Calculated properties

GaP, vanadium-for-Ga substitution, neutral defect with 2 unpaired electrons, concentration 1 × 10²⁰ cm⁻³; HSE06 (partly with r²SCAN force constants) + T-matrix and Boltzmann transport (remark: the same calculation in r2SCAN missed its lab check; leaves out scattering by the defect's spin or reorientation; from a small supercell, whose images affect the defect strongly); average defect scattering rate of 0.5 THz phonons from the force-constant difference alone: 0.0081 ns⁻¹; average defect scattering rate of 1 THz phonons from the force-constant difference alone: 0.14 ns⁻¹; average defect scattering rate of 1.5 THz phonons from the force-constant difference alone: 0.88 ns⁻¹; average defect scattering rate of 2 THz phonons from the force-constant difference alone: 3.6 ns⁻¹; average defect scattering rate of 3 THz phonons from the force-constant difference alone: 22 ns⁻¹
bixbyite In2O3 [No. 206], Co-for-In substitution (Co_In), In(S6) site, charge q = 0, n_def = 1e20 cm⁻³; r²SCAN + T-matrix and Boltzmann transport (remark: this method missed its lab check); average defect scattering rate of 0.5 THz phonons from the force-constant difference alone: 0.0085 ns⁻¹; average defect scattering rate of 1 THz phonons from the force-constant difference alone: 0.11 ns⁻¹; average defect scattering rate of 1.5 THz phonons from the force-constant difference alone: 0.52 ns⁻¹; average defect scattering rate of 2 THz phonons from the force-constant difference alone: 1.8 ns⁻¹; average defect scattering rate of 3 THz phonons from the force-constant difference alone: 21 ns⁻¹; average defect scattering rate of 4 THz phonons from the force-constant difference alone: 32 ns⁻¹
zinc-blende GeSi [F-43m], Zr on Si's site, ordered model, neutral, Zr relaxed off the site, 1e20 defects/cm³; r²SCAN + T-matrix and Boltzmann transport (remark: this method missed its lab check; the real, disordered material conducts heat much less well); average defect scattering rate of 0.5 THz phonons from the force-constant difference alone: 0.047 ns⁻¹; average defect scattering rate of 1 THz phonons from the force-constant difference alone: 0.86 ns⁻¹; average defect scattering rate of 1.5 THz phonons from the force-constant difference alone: 6.1 ns⁻¹; average defect scattering rate of 2 THz phonons from the force-constant difference alone: 46 ns⁻¹; average defect scattering rate of 3 THz phonons from the force-constant difference alone: 120 ns⁻¹; average defect scattering rate of 4 THz phonons from the force-constant difference alone: 88 ns⁻¹
zinc-blende GaAs [F-43m], F on As's site, charge +2, F relaxed off the site, no free-carrier scattering, 1e20 defects/cm³; PBEsol (partly with r²SCAN force constants) + T-matrix and Boltzmann transport (remark: the same calculation in r2SCAN missed its lab check on dopants that give free carriers; the defect's scattering is probably a little low); average defect scattering rate of 0.5 THz phonons from the force-constant difference alone: 0.26 ns⁻¹; average defect scattering rate of 1 THz phonons from the force-constant difference alone: 7.2 ns⁻¹; average defect scattering rate of 1.5 THz phonons from the force-constant difference alone: 96 ns⁻¹; average defect scattering rate of 2 THz phonons from the force-constant difference alone: 76 ns⁻¹; average defect scattering rate of 3 THz phonons from the force-constant difference alone: 70 ns⁻¹; average defect scattering rate of 4 THz phonons from the force-constant difference alone: 71 ns⁻¹
β-Ga2O3 [No. 12], F-for-O substitution (F_O), 1 × 10²⁰ defects per cm³ in charge state +1, on the three-coordinate oxygen site next to two octahedrally coordinated gallium atoms, excluding scattering by free carriers; r²SCAN + T-matrix and Boltzmann transport (remark: this method missed its lab check on dopants that give free carriers; the defect's scattering is probably a little low; the longest shear waves are probably too slow); average defect scattering rate of 1 THz phonons from the force-constant difference alone: 0.074 ns⁻¹
MgO, As-for-O substitution (As_O), q = -1, defect density 1×10²⁰ cm⁻³, without phonon-carrier scattering; r²SCAN + T-matrix and Boltzmann transport (remark: this method missed its lab check on dopants that give free carriers; the defect's scattering is probably a little low); average defect scattering rate of 2 THz phonons from the force-constant difference alone: 0.37 ns⁻¹; average defect scattering rate of 3 THz phonons from the force-constant difference alone: 2.8 ns⁻¹; average defect scattering rate of 4 THz phonons from the force-constant difference alone: 17 ns⁻¹; average defect scattering rate of 6 THz phonons from the force-constant difference alone: 430 ns⁻¹; average defect scattering rate of 8 THz phonons from the force-constant difference alone: 190 ns⁻¹; average defect scattering rate of 12 THz phonons from the force-constant difference alone: 280 ns⁻¹
corundum (Al2O3), Zn-for-Al substitution (Zn_Al), q = -1, defect density 1×10²⁰ cm⁻³, without phonon-carrier scattering; r²SCAN + T-matrix and Boltzmann transport (remark: this method missed its lab check on dopants that give free carriers; the defect's scattering is probably a little low); average defect scattering rate of 2 THz phonons from the force-constant difference alone: 0.12 ns⁻¹; average defect scattering rate of 3 THz phonons from the force-constant difference alone: 0.63 ns⁻¹; average defect scattering rate of 4 THz phonons from the force-constant difference alone: 2.3 ns⁻¹; average defect scattering rate of 6 THz phonons from the force-constant difference alone: 31 ns⁻¹; average defect scattering rate of 8 THz phonons from the force-constant difference alone: 66 ns⁻¹; average defect scattering rate of 12 THz phonons from the force-constant difference alone: 100 ns⁻¹
Ge, Cu in an interstitial position (Cu_i), q = +1, defect density 1×10²⁰ cm⁻³, without phonon-carrier scattering; r²SCAN + T-matrix and Boltzmann transport (remark: this method missed its lab check on dopants that give free carriers; rough, as an atom is too loosely held to be harmonic); average defect scattering rate of 0.5 THz phonons from the force-constant difference alone: 0.0052 ns⁻¹; average defect scattering rate of 1 THz phonons from the force-constant difference alone: 0.10 ns⁻¹; average defect scattering rate of 1.5 THz phonons from the force-constant difference alone: 1.0 ns⁻¹; average defect scattering rate of 2 THz phonons from the force-constant difference alone: 20 ns⁻¹; average defect scattering rate of 3 THz phonons from the force-constant difference alone: 36 ns⁻¹; average defect scattering rate of 4 THz phonons from the force-constant difference alone: 26 ns⁻¹
4H-SiC [P6_3mc], Mn substituting for C, 4H, C(k) site, q = +2, 3 unpaired electrons, off-center Mn resembling an interstitial-vacancy pair, phonon-carrier scattering neglected, defect concentration 1×10²⁰ cm⁻³; PBEsol (partly with r²SCAN force constants) + T-matrix and Boltzmann transport (remark: the same calculation in r2SCAN missed its lab check on dopants that give free carriers; the defect's scattering is probably a little low; leaves out scattering by the defect's spin or reorientation; from a small supercell, whose images affect the defect strongly); average defect scattering rate of 2 THz phonons from the force-constant difference alone: 1.0 ns⁻¹; average defect scattering rate of 3 THz phonons from the force-constant difference alone: 11 ns⁻¹; average defect scattering rate of 4 THz phonons from the force-constant difference alone: 150 ns⁻¹; average defect scattering rate of 6 THz phonons from the force-constant difference alone: 110 ns⁻¹; average defect scattering rate of 8 THz phonons from the force-constant difference alone: 170 ns⁻¹; average defect scattering rate of 12 THz phonons from the force-constant difference alone: 160 ns⁻¹
ZnO, Ga-for-Zn substitution (Ga_Zn), q = +1, defect density 1×10²⁰ cm⁻³, without phonon-carrier scattering; r²SCAN + T-matrix and Boltzmann transport (remark: this method missed its lab check on dopants that give free carriers; the defect's scattering is probably a little low); average defect scattering rate of 1.5 THz phonons from the force-constant difference alone: 0.53 ns⁻¹; average defect scattering rate of 2 THz phonons from the force-constant difference alone: 1.5 ns⁻¹; average defect scattering rate of 3 THz phonons from the force-constant difference alone: 11 ns⁻¹; average defect scattering rate of 4 THz phonons from the force-constant difference alone: 16 ns⁻¹
rutile SnO2 [P42/mnm], Na on Sn's site, charge -3, no free-carrier scattering, 1e20 defects/cm³; r²SCAN + T-matrix and Boltzmann transport (remark: this method missed its lab check on dopants that give free carriers; the defect's scattering is probably a little low; the change in the bonds probably reaches beyond the atoms calculated); average defect scattering rate of 1.5 THz phonons from the force-constant difference alone: 1.3 ns⁻¹; average defect scattering rate of 2 THz phonons from the force-constant difference alone: 6.5 ns⁻¹; average defect scattering rate of 3 THz phonons from the force-constant difference alone: 82 ns⁻¹; average defect scattering rate of 4 THz phonons from the force-constant difference alone: 110 ns⁻¹; average defect scattering rate of 6 THz phonons from the force-constant difference alone: 180 ns⁻¹; average defect scattering rate of 8 THz phonons from the force-constant difference alone: 110 ns⁻¹
β-Si3N4, Se-for-N substitution (Se_N), N 2c site on the threefold axis, +1 charge state, free-carrier scattering neglected, defect concentration 1 × 10²⁰ cm⁻³; r²SCAN + T-matrix and Boltzmann transport (remark: this method missed its lab check on dopants that give free carriers; the defect's scattering is probably a little low; this method makes the pure crystal's conductivity far too high); average defect scattering rate of 2 THz phonons from the force-constant difference alone: 0.22 ns⁻¹; average defect scattering rate of 3 THz phonons from the force-constant difference alone: 2.5 ns⁻¹; average defect scattering rate of 4 THz phonons from the force-constant difference alone: 5.1 ns⁻¹; average defect scattering rate of 6 THz phonons from the force-constant difference alone: 130 ns⁻¹; average defect scattering rate of 8 THz phonons from the force-constant difference alone: 120 ns⁻¹; average defect scattering rate of 12 THz phonons from the force-constant difference alone: 92 ns⁻¹
wurtzite GaN [P63mc], Ca on Ga's site, charge -1, no free-carrier scattering, 1e20 defects/cm³; r²SCAN + T-matrix and Boltzmann transport (remark: this method missed its lab check on dopants that give free carriers; the defect's scattering is probably a little low); average defect scattering rate of 1 THz phonons from the force-constant difference alone: 0.17 ns⁻¹; average defect scattering rate of 1.5 THz phonons from the force-constant difference alone: 0.94 ns⁻¹; average defect scattering rate of 2 THz phonons from the force-constant difference alone: 3.8 ns⁻¹; average defect scattering rate of 3 THz phonons from the force-constant difference alone: 70 ns⁻¹; average defect scattering rate of 4 THz phonons from the force-constant difference alone: 87 ns⁻¹; average defect scattering rate of 6 THz phonons from the force-constant difference alone: 30 ns⁻¹
cubic diamond (C), substitutional Cl impurity (Cl_C), net charge +2, 1 unpaired e⁻, 1E20 defects/cc, free-carrier scattering omitted; r²SCAN + T-matrix and Boltzmann transport (remark: this method missed its lab check on dopants that give free carriers; leaves out scattering by the defect's spin or reorientation); average defect scattering rate of 4 THz phonons from the force-constant difference alone: 0.89 ns⁻¹; average defect scattering rate of 6 THz phonons from the force-constant difference alone: 6.0 ns⁻¹; average defect scattering rate of 8 THz phonons from the force-constant difference alone: 37 ns⁻¹; average defect scattering rate of 12 THz phonons from the force-constant difference alone: 190 ns⁻¹; average defect scattering rate of 16 THz phonons from the force-constant difference alone: 150 ns⁻¹; average defect scattering rate of 24 THz phonons from the force-constant difference alone: 110 ns⁻¹
zinc-blende AlAs [F-43m], interstitial H, charge +1, no free-carrier scattering, 1e20 defects/cm³; r²SCAN + T-matrix and Boltzmann transport (remark: this method missed its lab check on dopants that give free carriers; the defect's scattering is probably a little low; rough, as an atom is too loosely held to be harmonic); average defect scattering rate of 0.5 THz phonons from the force-constant difference alone: 0.077 ns⁻¹; average defect scattering rate of 1 THz phonons from the force-constant difference alone: 1.9 ns⁻¹; average defect scattering rate of 1.5 THz phonons from the force-constant difference alone: 26 ns⁻¹; average defect scattering rate of 2 THz phonons from the force-constant difference alone: 140 ns⁻¹; average defect scattering rate of 3 THz phonons from the force-constant difference alone: 57 ns⁻¹; average defect scattering rate of 4 THz phonons from the force-constant difference alone: 31 ns⁻¹
InAs, P-for-In substitution (P_In), q = +2, defect density 1×10²⁰ cm⁻³, without phonon-carrier scattering; PBEsol (partly with r²SCAN force constants) + T-matrix and Boltzmann transport (remark: the same calculation in r2SCAN missed its lab check on dopants that give free carriers; the defect's scattering is probably a little low; the host's gap nearly or wholly closes in this functional); average defect scattering rate of 0.5 THz phonons from the force-constant difference alone: 0.015 ns⁻¹; average defect scattering rate of 1 THz phonons from the force-constant difference alone: 2.3 ns⁻¹; average defect scattering rate of 1.5 THz phonons from the force-constant difference alone: 62 ns⁻¹; average defect scattering rate of 2 THz phonons from the force-constant difference alone: 74 ns⁻¹
m-ZrO2, N-for-O substitution (N_O), 3-fold O site, q = -1, 1e20 cm⁻³ defects, no phonon-carrier scattering; PBEsol (partly with r²SCAN force constants) + T-matrix and Boltzmann transport (remark: the same calculation in r2SCAN missed its lab check on dopants that give free carriers; the defect's scattering is probably a little low; the host's anharmonic force constants fit less well than usual); average defect scattering rate of 1.5 THz phonons from the force-constant difference alone: 0.20 ns⁻¹; average defect scattering rate of 2 THz phonons from the force-constant difference alone: 0.62 ns⁻¹; average defect scattering rate of 3 THz phonons from the force-constant difference alone: 5.5 ns⁻¹; average defect scattering rate of 4 THz phonons from the force-constant difference alone: 20 ns⁻¹; average defect scattering rate of 6 THz phonons from the force-constant difference alone: 16 ns⁻¹; average defect scattering rate of 8 THz phonons from the force-constant difference alone: 18 ns⁻¹
zinc-blende BAs, P-for-B substitution (P_B), q = +2, defect density 1×10²⁰ cm⁻³, without phonon-carrier scattering; r²SCAN + T-matrix and Boltzmann transport (remark: this method missed its lab check on dopants that give free carriers); average defect scattering rate of 1.5 THz phonons from the force-constant difference alone: 0.045 ns⁻¹; average defect scattering rate of 2 THz phonons from the force-constant difference alone: 0.17 ns⁻¹; average defect scattering rate of 3 THz phonons from the force-constant difference alone: 1.4 ns⁻¹; average defect scattering rate of 4 THz phonons from the force-constant difference alone: 13 ns⁻¹; average defect scattering rate of 6 THz phonons from the force-constant difference alone: 35 ns⁻¹; average defect scattering rate of 8 THz phonons from the force-constant difference alone: 14 ns⁻¹
ZnInGaO4 [No. 160], vanadium-for-Zn substitution, modeled as ordered, q = +3 defects at 1E20/cm³, no phonon scattering by electrons or holes; HSE06 (partly with r²SCAN force constants) + T-matrix and Boltzmann transport (remark: the same calculation in r2SCAN missed its lab check on dopants that give free carriers; the defect's scattering is probably a little low; the real, disordered material conducts heat much less well); average defect scattering rate of 0.5 THz phonons from the force-constant difference alone: 0.12 ns⁻¹; average defect scattering rate of 1 THz phonons from the force-constant difference alone: 2.1 ns⁻¹; average defect scattering rate of 1.5 THz phonons from the force-constant difference alone: 16 ns⁻¹; average defect scattering rate of 2 THz phonons from the force-constant difference alone: 130 ns⁻¹; average defect scattering rate of 3 THz phonons from the force-constant difference alone: 86 ns⁻¹; average defect scattering rate of 4 THz phonons from the force-constant difference alone: 120 ns⁻¹
Si, substitutional Ge impurity (Ge_Si), neutral, defect concentration 1 × 10²⁰ cm⁻³; HSE06 (partly with r²SCAN force constants) + T-matrix and Boltzmann transport (remark: the same calculation in r2SCAN missed its lab check); average defect scattering rate of 1 THz phonons from the force-constant difference alone: 0.00022 ns⁻¹; average defect scattering rate of 1.5 THz phonons from the force-constant difference alone: 0.0013 ns⁻¹; average defect scattering rate of 2 THz phonons from the force-constant difference alone: 0.0052 ns⁻¹; average defect scattering rate of 3 THz phonons from the force-constant difference alone: 0.062 ns⁻¹; average defect scattering rate of 4 THz phonons from the force-constant difference alone: 0.93 ns⁻¹; average defect scattering rate of 6 THz phonons from the force-constant difference alone: 1.4 ns⁻¹
InP, Re-for-In substitution (Re_In), neutral, defect concentration 1 × 10²⁰ cm⁻³; PBEsol (partly with r²SCAN force constants) + T-matrix and Boltzmann transport (remark: the same calculation in r2SCAN missed its lab check; from a small supercell, whose images affect the defect strongly); average defect scattering rate of 0.5 THz phonons from the force-constant difference alone: 0.0062 ns⁻¹; average defect scattering rate of 1 THz phonons from the force-constant difference alone: 0.53 ns⁻¹; average defect scattering rate of 1.5 THz phonons from the force-constant difference alone: 20 ns⁻¹; average defect scattering rate of 2 THz phonons from the force-constant difference alone: 52 ns⁻¹; average defect scattering rate of 3 THz phonons from the force-constant difference alone: 14 ns⁻¹
cubic AlP, Sb-for-P substitution (Sb_P), neutral, defect concentration 1 × 10²⁰ cm⁻³; PBEsol (partly with r²SCAN force constants) + T-matrix and Boltzmann transport (remark: the same calculation in r2SCAN missed its lab check); average defect scattering rate of 1 THz phonons from the force-constant difference alone: 0.018 ns⁻¹; average defect scattering rate of 1.5 THz phonons from the force-constant difference alone: 0.12 ns⁻¹; average defect scattering rate of 2 THz phonons from the force-constant difference alone: 0.61 ns⁻¹; average defect scattering rate of 3 THz phonons from the force-constant difference alone: 15 ns⁻¹; average defect scattering rate of 4 THz phonons from the force-constant difference alone: 50 ns⁻¹; average defect scattering rate of 6 THz phonons from the force-constant difference alone: 32 ns⁻¹
zinc-blende BP [No. 216], Mg-for-B substitution (Mg_B), q = -1, defect density 1×10²⁰ cm⁻³, without phonon-carrier scattering; PBEsol (partly with r²SCAN force constants) + T-matrix and Boltzmann transport (remark: the same calculation in r2SCAN missed its lab check on dopants that give free carriers); average defect scattering rate of 1.5 THz phonons from the force-constant difference alone: 0.18 ns⁻¹; average defect scattering rate of 2 THz phonons from the force-constant difference alone: 0.59 ns⁻¹; average defect scattering rate of 3 THz phonons from the force-constant difference alone: 4.1 ns⁻¹; average defect scattering rate of 4 THz phonons from the force-constant difference alone: 130 ns⁻¹; average defect scattering rate of 6 THz phonons from the force-constant difference alone: 130 ns⁻¹; average defect scattering rate of 8 THz phonons from the force-constant difference alone: 140 ns⁻¹
tetragonal GeO2, N-for-O substitution (N_O), neutral charge state, 1 unpaired electron, defect concentration 1 × 10²⁰ cm⁻³; PBEsol (partly with r²SCAN force constants) + T-matrix and Boltzmann transport (remark: the same calculation in r2SCAN missed its lab check; leaves out scattering by the defect's spin or reorientation); average defect scattering rate of 1.5 THz phonons from the force-constant difference alone: 0.055 ns⁻¹; average defect scattering rate of 2 THz phonons from the force-constant difference alone: 0.18 ns⁻¹; average defect scattering rate of 3 THz phonons from the force-constant difference alone: 1.1 ns⁻¹; average defect scattering rate of 4 THz phonons from the force-constant difference alone: 6.5 ns⁻¹; average defect scattering rate of 6 THz phonons from the force-constant difference alone: 12 ns⁻¹; average defect scattering rate of 8 THz phonons from the force-constant difference alone: 8.8 ns⁻¹